First-principles data

With r2SCAN+rVV10, we obtain for Zr2CO2 (P-3m1) an energy of formation of -2.56 eV per atom.
With r2SCAN+rVV10, we obtain for Mg₂SeS (R3̄m) an energy of formation of -1.57 eV per atom.
With r²SCAN, we obtain for Sc4NiSi5 (Pmmn) an energy of formation of -0.82 eV per atom.
With GGA-PBE, we obtain for SrEu2Ti2O7 (I4/mmm) an energy of formation of -3.11 eV per atom.
With r²SCAN, we obtain for ThSbS (Pnma) an energy of formation of -1.49 eV per atom.
Calculations on thallic oxide (Tl₂O₃) (Pmma) with r²SCAN yield an energy of formation of -0.72 eV per atom. As measured, Tl2O3 (Ia-3) has a formation enthalpy of -390.6 kJ/mol (298 K).
With GGA-PBE, we obtain for selenium (Se) (R3̄) an energy of formation of 0.02 eV per atom. Measurements on Se (amorphous, vitreous) find a formation enthalpy of 5 kJ/mol (298 K).
With r2SCAN+U, we obtain for lithium cobalt iron oxide (Li₂CoFe₄O₈) (P1) an energy of formation of -1.70 eV per atom.